Computed values

formula; space group; system; functional; remark; result
La3NiInS7; P63; -; PBEsol; -; "total spin magnetic moment of the cell 4 μ_B; largest local magnetic moment (spin contribution) 1.195 μ_B"
Cs₂MnF₅; No. 123; Mn-site Mg, 1 of 4 replaced; r2SCAN; not the ground state; "total spin magnetic moment of the cell 11 μ_B; largest local magnetic moment (spin contribution) 3.321 μ_B"
AgAlS₂; No. 156; S-site C (4-fold site), 1 of 18 replaced; r2SCAN; -; total spin magnetic moment of the cell 2 μ_B
CuAuF₅; No. 15; neutral F vacancy (next to 1 Au), calculated in a cell of 28 atoms; r2SCAN+rVV10; -; "total spin magnetic moment of the cell 3 μ_B; largest local magnetic moment (spin contribution) 0.786 μ_B"
SnSi6C7; R3; neutral C interstitial, 28-atom cell; r2SCAN; -; "total spin magnetic moment of the cell 2 μ_B; largest local magnetic moment (spin contribution) 0.314 μ_B"
PtN2; Pa-3; Ta substituting for Pt, 1 in 8; PBEsol+SOC; doubtful: the moment doesn't fit the electron count, so bands are partly filled on this k-mesh; "total spin magnetic moment of the cell 0.891 μ_B; largest local magnetic moment (spin contribution) 0.487 μ_B; magnitude of the largest atomic orbital magnetic moment 0.114 μ_B"
Mg5MnS6; C2/m; neutral F interstitial, 36-atom cell; r2SCAN+rVV10; -; "total spin magnetic moment of the cell 14 μ_B; largest local magnetic moment (spin contribution) 4.470 μ_B"
LiF₂H; No. 166; neutral H vacancy, calculated in a cell of 32 atoms; LDA; -; "total spin magnetic moment of the cell 1 μ_B; largest local magnetic moment (spin contribution) 0.364 μ_B"
BaLa₂ZnO₅; No. 140; Zn-site Au, 1 of 4 replaced; r2SCAN+D3(BJ)-ATM; -; "total spin magnetic moment of the cell 1 μ_B; largest local magnetic moment (spin contribution) 0.247 μ_B"
Ta2VO6; P42/mnm; F substituting for O (site 2 of 2), 1 in 24; r2SCAN; not the ground state; "total spin magnetic moment of the cell 11 μ_B; largest local magnetic moment (spin contribution) 2.236 μ_B"
CaLa₂RuO₆; No. 14; Ca-site Ag, 1 of 4 replaced; r2SCAN; -; "total spin magnetic moment of the cell 9 μ_B; largest local magnetic moment (spin contribution) 1.496 μ_B"
CaH2O2; P-3m1; neutral Ca vacancy, 45-atom cell; TASK; -; "total spin magnetic moment of the cell 2 μ_B; largest local magnetic moment (spin contribution) 0.203 μ_B"
ZrS2I2; C2/m; neutral Zr vacancy, 30-atom cell; LDA; doubtful: the moment doesn't fit the electron count, so bands are partly filled on this k-mesh; "total spin magnetic moment of the cell 1.434 μ_B; largest local magnetic moment (spin contribution) 0.403 μ_B"
Zn4STe3; P3m1; Bi substituting for Te (site 2 of 3), 1 in 12; r2SCAN; doubtful: the moment doesn't fit the electron count, so bands are partly filled on this k-mesh; "total spin magnetic moment of the cell 0.558 μ_B; largest local magnetic moment (spin contribution) 0.158 μ_B"
rhombohedral LaNiO₃; -; La-site Y, 1 of 8 replaced; HSEsol; -; "total spin magnetic moment of the cell 8 μ_B; largest local magnetic moment (spin contribution) 1.210 μ_B"
In7P2Sb5; Cm; neutral In vacancy (site 7 of 7), 42-atom cell; TM; doubtful; total spin magnetic moment of the cell 1 μ_B
kyanite (Al2SiO5); P-1; W substituting for Al (site 1 of 4), 1 in 8; LAK; -; "total spin magnetic moment of the cell 3 μ_B; largest local magnetic moment (spin contribution) 2.319 μ_B"
Al2NP; P3m1; Se substituting for P (site 2 of 2), 1 in 8; LDA; doubtful; "total spin magnetic moment of the cell 0.000 μ_B; largest local magnetic moment (spin contribution) 0.000 μ_B"
NbMnPt₁₄; No. 123; neutral Pt vacancy (site 3 of 5), calculated in a cell of 32 atoms; r2SCAN; doubtful; total spin magnetic moment of the cell 7.846 μ_B
Zn₃InAlSe₆; No. 146; Se-site Cl (next to 1 In and 3 Zn), 1 of 18 replaced; r2SCAN+D3(BJ); -; "total spin magnetic moment of the cell 1 μ_B; largest local magnetic moment (spin contribution) 0.253 μ_B"
beta-Al₂TiO₅; No. 63; Al-site Sn, 1 of 12 replaced; HSE06; doubtful; total spin magnetic moment of the cell 1 μ_B
Ga₄Te₂SeS; -; neutral Ga vacancy (site 6 of 8) in a sheet, calculated in a cell of 32 atoms; r2SCAN+D3(BJ); doubtful; "total spin magnetic moment of the cell 0.333 μ_B; largest local magnetic moment (spin contribution) 0.081 μ_B"
Ta₂CrSe₄Te₂; No. 156; Ta-site In (site 1 of 2), 1 of 8 replaced; HSE06; -; "total spin magnetic moment of the cell 8.374 μ_B; largest local magnetic moment (spin contribution) 3.400 μ_B"
InPS₂Se₂; No. 1; S-site Cl (site 1 of 2), 1 of 12 replaced; MS-B86bl; -; "total spin magnetic moment of the cell 1 μ_B; largest local magnetic moment (spin contribution) 0.240 μ_B"